Computed values

- gaseous CH2Br2, name: dibromomethane: binary-encounter-Bethe (BEB) theory on Hartree-Fock orbitals with an ωB97M-V threshold (remark: not checked against measurements) total electron ionization (EI) cross-section maximum 10.4 Å², peak position of the electron-impact ionization cross section 65 eV
- gaseous SiMe(OMe), name: methoxo(methyl)silicon: binary-encounter-Bethe (BEB) theory on Hartree-Fock orbitals with an ωB97M-V threshold (remark: not checked against measurements) total electron ionization (EI) cross-section maximum 10.6 Å², peak position of the electron-impact ionization cross section 72 eV
- gaseous Mn(MeCp)(CO)2, name: dicarbonyl(methylcyclopentadienyl)manganese: binary-encounter-Bethe (BEB) theory on Hartree-Fock orbitals with an ωB97M-V threshold (remark: not checked against measurements; Hartree-Fock's electronic state may differ from DFT's; a ground state's spin is unsure) total electron ionization (EI) cross-section maximum 20.4 Å², peak position of the electron-impact ionization cross section 86 eV
- gaseous SnF4(NH3), name: amminetetrafluorotin: binary-encounter-Bethe (BEB) theory on Hartree-Fock orbitals with an ωB97M-V threshold (remark: not checked against measurements) total electron ionization (EI) cross-section maximum 9.01 Å², peak position of the electron-impact ionization cross section 110 eV
- gaseous HfClBr3, name: tribromochlorohafnium: binary-encounter-Bethe (BEB) theory on Hartree-Fock orbitals with an ωB97M-V threshold (remark: not checked against measurements; Hartree-Fock's electronic state may differ from DFT's) total electron ionization (EI) cross-section maximum 17.5 Å², peak position of the electron-impact ionization cross section 66 eV
- gaseous GaMe(SiMe3), name: methyl(trimethylsilyl)gallium: binary-encounter-Bethe (BEB) theory on Hartree-Fock orbitals with an ωB97M-V threshold (remark: not checked against measurements) total electron ionization (EI) cross-section maximum 18.8 Å², peak position of the electron-impact ionization cross section 68 eV
- gaseous Nb(NEt2)3, name: tris(diethylamido)niobium: binary-encounter-Bethe (BEB) theory on Hartree-Fock orbitals with an ωB97M-V threshold (remark: not checked against measurements; Hartree-Fock's electronic state may differ from DFT's) total electron ionization (EI) cross-section maximum 44.1 Å², peak position of the electron-impact ionization cross section 75 eV
- gaseous In(AsH3), name: (arsine)indium: binary-encounter-Bethe (BEB) theory on Hartree-Fock orbitals with an ωB97M-V threshold (remark: not checked against measurements) total electron ionization (EI) cross-section maximum 10.9 Å², peak position of the electron-impact ionization cross section 52 eV
- gaseous PtMe, name: methylplatinum: binary-encounter-Bethe (BEB) theory on Hartree-Fock orbitals with an ωB97M-V threshold (remark: not checked against measurements; its ionization threshold is unsure; Hartree-Fock's electronic state may differ from DFT's) total electron ionization (EI) cross-section maximum 10.0 Å², peak position of the electron-impact ionization cross section 72 eV
- gaseous Hf(SH)3, name: tris(sulfanyl)hafnium: binary-encounter-Bethe (BEB) theory on Hartree-Fock orbitals with an ωB97M-V threshold (remark: not checked against measurements; Hartree-Fock's electronic state may differ from DFT's) total electron ionization (EI) cross-section maximum 16.2 Å², peak position of the electron-impact ionization cross section 62 eV
- gaseous SiH(OEt)2, name: diethoxohydridosilicon: binary-encounter-Bethe (BEB) theory on Hartree-Fock orbitals with an ωB97M-V threshold (remark: not checked against measurements) total electron ionization (EI) cross-section maximum 16.6 Å², peak position of the electron-impact ionization cross section 79 eV
- gaseous RuCl, name: ruthenium monochloride: binary-encounter-Bethe (BEB) theory on Hartree-Fock orbitals with an ωB97M-V threshold (remark: not checked against measurements; its ionization threshold is unsure; Hartree-Fock's electronic state may differ from DFT's) total electron ionization (EI) cross-section maximum 9.70 Å², peak position of the electron-impact ionization cross section 68 eV
- gaseous TiFCl3, name: trichlorofluorotitanium: binary-encounter-Bethe (BEB) theory on Hartree-Fock orbitals with an ωB97M-V threshold (remark: not checked against measurements; Hartree-Fock's electronic state may differ from DFT's) total electron ionization (EI) cross-section maximum 12.1 Å², peak position of the electron-impact ionization cross section 80 eV
- gaseous GaMe(OSiMe3), name: methyl(trimethylsiloxo)gallium: binary-encounter-Bethe (BEB) theory on Hartree-Fock orbitals with an ωB97M-V threshold (remark: not checked against measurements) total electron ionization (EI) cross-section maximum 19.0 Å², peak position of the electron-impact ionization cross section 75 eV
- gaseous ZrCl3(OEt), name: trichloro(ethoxo)zirconium: binary-encounter-Bethe (BEB) theory on Hartree-Fock orbitals with an ωB97M-V threshold (remark: not checked against measurements; Hartree-Fock's electronic state may differ from DFT's) total electron ionization (EI) cross-section maximum 19.3 Å², peak position of the electron-impact ionization cross section 76 eV
- gaseous Bi(SH)2, name: bis(sulfanyl)bismuth: binary-encounter-Bethe (BEB) theory on Hartree-Fock orbitals with an ωB97M-V threshold (remark: not checked against measurements) total electron ionization (EI) cross-section maximum 13.1 Å², peak position of the electron-impact ionization cross section 56 eV
- gaseous SiCl3(NHtBu), name: (tert-butylamino)trichlorosilane: binary-encounter-Bethe (BEB) theory on Hartree-Fock orbitals with an ωB97M-V threshold (remark: not checked against measurements) total electron ionization (EI) cross-section maximum 23.5 Å², peak position of the electron-impact ionization cross section 75 eV
- gaseous MgMe2, name: dimethylmagnesium: binary-encounter-Bethe (BEB) theory on Hartree-Fock orbitals with an ωB97M-V threshold (remark: not checked against measurements) total electron ionization (EI) cross-section maximum 9.54 Å², peak position of the electron-impact ionization cross section 62 eV
- gaseous AlHCl2, name: dichlorohydridoaluminium: binary-encounter-Bethe (BEB) theory on Hartree-Fock orbitals with an ωB97M-V threshold (remark: not checked against measurements) total electron ionization (EI) cross-section maximum 9.34 Å², peak position of the electron-impact ionization cross section 66 eV
- gaseous CH2FCH2F, name: 1,2-difluoroethane: binary-encounter-Bethe (BEB) theory on Hartree-Fock orbitals with an ωB97M-V threshold total electron ionization (EI) cross-section maximum 6.50 Å²
- gaseous WCl4Br, name: bromotetrachlorotungsten: binary-encounter-Bethe (BEB) theory on Hartree-Fock orbitals with an ωB97M-V threshold (remark: not checked against measurements; its ionization threshold is unsure; Hartree-Fock's electronic state may differ from DFT's) total electron ionization (EI) cross-section maximum 19.3 Å², peak position of the electron-impact ionization cross section 72 eV
- gaseous V(O)H3, name: trihydridooxovanadium: binary-encounter-Bethe (BEB) theory on Hartree-Fock orbitals with an ωB97M-V threshold (remark: not checked against measurements; Hartree-Fock's electronic state may differ from DFT's) total electron ionization (EI) cross-section maximum 5.98 Å², peak position of the electron-impact ionization cross section 82 eV
- gaseous Sn(NH2)2, name: diamidotin: binary-encounter-Bethe (BEB) theory on Hartree-Fock orbitals with an ωB97M-V threshold (remark: not checked against measurements) total electron ionization (EI) cross-section maximum 9.40 Å², peak position of the electron-impact ionization cross section 66 eV
- gaseous Te(SiMe3), name: (trimethylsilyl)tellurium: binary-encounter-Bethe (BEB) theory on Hartree-Fock orbitals with an ωB97M-V threshold (remark: not checked against measurements) total electron ionization (EI) cross-section maximum 17.2 Å², peak position of the electron-impact ionization cross section 62 eV